Calculations on Si(111) covered by HfN with r²SCAN with HSE06 band edges (remark: this method failed a lab check: a barrier's change between two nitrides or other such compounds on Si or Ge) yield an electron barrier of 0.862 eV and a hole barrier of 0.257 eV. With r²SCAN+rVV10, we obtain for Al2Si8C9O in P21 a volume of 10.5 Å³/atom. Calculations on P4/nmm BiOBr(001) on Fm-3m MgSe(100) with r²SCAN+rVV10 yield a work of separation of 0.421 J/m², a shortest distance across of 2.95 Å and an interface dipole of -0.550 eV. With r²SCAN+rVV10, we obtain for trigonal MgCl$_{2}$(0001) on a rhombohedral Al$_{4}$C$_{3}$(0001) substrate a work of separation of 0.231 J/m², a shortest distance across of 3.34 Å and an interface dipole of -0.210 eV. With r²SCAN+rVV10, we obtain for Pm-3m TmAu(110) on P42/mnm SnO2(110) (remark: this method failed a lab check: work of separation) a work of separation of 2.94 J/m². Calculations on a hexagonal PbI$_{2}$(0001) [4H polytype]/rhombohedral CsICl$_{2}$(12-32) stack with r²SCAN+rVV10 with HSE06 band edges yield a valence offset (film less substrate) of 0.0303 eV and a conduction offset (film less substrate) of -0.977 eV. With r²SCAN+rVV10, we obtain for hexagonal Co(10-10) on an anti-ThCr2Si2-type Gd$_{2}$BiO$_{2}$(001) substrate a work of separation of 3.11 J/m², a shortest distance across of 2.93 Å and a contact potential of 0.878 eV. With r2SCAN, we obtain for a Ta$_{3}$Re$_{3}$Co$_{2}$B(10-11) slab in P-62m a surface energy of 3.34 J/m2. Calculations on cubic AlP(110) on an α-Mg$_{3}$Sb$_{2}$(0001) substrate with r²SCAN+rVV10 yield a work of separation of 1.03 J/m², a shortest distance across of 2.47 Å and an interface dipole of 1.51 eV. With r²SCAN+rVV10, we obtain for cubic NaCl(110) on a tetragonal CuBSe$_{2}$(101) substrate a work of separation of 0.467 J/m², a shortest distance across of 2.28 Å and an interface dipole of -1.20 eV. Calculations on NaSi$_{2}$N$_{3}$ in P6$_{1}$ with HSE06 yield a calculated least direct gap of 4.84 eV. Calculations on CrB-type NiB(010) on a cubic In$_{2}$O$_{3}$(110) substrate with r²SCAN+rVV10 (remark: this method failed a lab check: work of separation) yield a work of separation of 1.35 J/m². With LDA, we obtain for a PaNi$_{2}$OsBe$_{2}$(111) slab in Cmmm (spin-paired calculation) a surface energy of 2.66 J/m2. With r²SCAN+rVV10, we obtain for hexagonal GaN(11-20) on a cubic BN(110) substrate a work of separation of 0.742 J/m², a shortest distance across of 1.56 Å and an interface dipole of -0.647 eV. With r²SCAN+rVV10 with HSE06 band edges, we obtain for Pnma TiB(101) on Fm-3m Li3Sb(111) (remark: this method failed a lab check: a barrier's change between two metals on one substrate) an electron barrier of 0.309 eV and a hole barrier of 0.719 eV. With r²SCAN+rVV10 with HSE06 band edges, we obtain for a film of hexagonal Sm(0001) on cubic CaS(100) (remark: this method failed a lab check: a barrier's change between two metals on one substrate; 4f levels left out) an electron barrier of 0.334 eV and a hole barrier of 3.06 eV. With r²SCAN+rVV10, we obtain for hexagonal BeO(10-10) on a cubic Mg$_{3}$NF$_{3}$(100) substrate a work of separation of 1.37 J/m², a shortest distance across of 1.84 Å and an interface dipole of 1.07 eV. Calculations on amorphous B$_{0.3}$Al$_{0.7}$N deposited on GaN with r²SCAN with hybrid band edges (remark: a learned potential made the glass; this method failed a lab check: barrier for electrons) yield an electron barrier of 1.55 eV. Calculations on rutile SnO$_{2}$ in P4$_{2}$/mnm with r2SCAN yield a formation energy of -1.87 eV/atom. Measurements on it find a formation enthalpy of -580.7 kJ/mol, or -2.006 eV/atom (tetragonal, 298 K). Calculations on Td-WTe$_{2}$(001) on a hexagonal GaN(10-10) substrate with r²SCAN+rVV10 yield a shortest distance across of 3.10 Å and an interface dipole of -0.309 eV. Calculations on Ti3SnN in Pm-3m with r2SCAN yield a volume of 14.9 Å³/atom. Calculations on ML GaSe in contact with Cu(100) with r²SCAN+rVV10 with HSE06 band edges (remark: this method failed a lab check: a barrier's change between two contacts, against spectra) yield an electron barrier of 0.708 eV and a hole barrier of 2.28 eV. With r2SCAN, we obtain for BeTe(110) covered by CoSi$_{2}$ an interface energy of 1.68 J/m². Calculations on Fm-3m Li2S(111) on P63/m Ca5P3O12F(11-20) with r²SCAN+rVV10 with HSE06 band edges yield a valence offset (film less substrate) of 2.48 eV and a conduction offset (film less substrate) of -0.744 eV. With r2SCAN, we obtain for TiTa2GeC2 in P63mc a density of 10.91 g/cm³, a cohesive energy of 7.34 eV/atom and a states at Fermi level of 0.318 per eV per atom. With HSE06 with spin–orbit coupling, we obtain for the GaAs–ZnTe$_{0.5625}$S$_{0.4375}$ heterointerface (substrate: GaAs(110)) (remark: this method failed a lab check: barrier for electrons) an electron barrier from the first layer into the second of 0.418 eV. Calculations on GeMoO$_{4}$ in C2/m (partner: Au(111)) with r2SCAN yield a work of adhesion to Au(111) by r2SCAN of 0.26 J/m², a wetting ratio with Au(111) by r2SCAN of 0.15 and an energy of the interface with Au(111) by r2SCAN of 1.56 J/m². Calculations on trigonal MgO$_{2}$H$_{2}$(0001) on a SiC(111)B (F-43m) substrate with r²SCAN+rVV10 yield a work of separation of 1.17 J/m², a shortest distance across of 1.77 Å and an interface dipole of -4.50 eV. Calculations on CsY3ThNi3C9 in Pmn21 with r2SCAN yield a magnetic moment of 0.00 μB/atom. With r²SCAN+rVV10, we obtain for hexagonal GaS(0001) on a monoclinic AlNbO$_{4}$(110) substrate, coincidence cell 2 a work of separation of 0.355 J/m², a shortest distance across of 2.79 Å and an interface dipole of -0.340 eV. With r²SCAN+rVV10, we obtain for a MoS$_{2}$/WS$_{2}$ heterobilayer a binding energy of 17.9 meV/Å², a spacing of 3.40 Å and an interface dipole of 0.0216 eV. With r²SCAN+rVV10, we obtain for cubic ZnSe(110) on a monoclinic As$_{2}$Te$_{3}$(201) substrate a work of separation of 0.179 J/m², a shortest distance across of 2.86 Å and an interface dipole of 0.336 eV.